First-principles data

- TiCl adsorbate on the Si/Ti-terminated Ti5Si3(0001) facet: rev-vdW-DF2 shortest Ti_ads–Ti_surf distance 2.54 Å, shortest Ti–Si bond length between adsorbate and surface 2.60 Å, shortest Cl–Ti bond length between adsorbate and surface 2.51 Å, intra-adsorbate Ti–Cl bond length 2.41 Å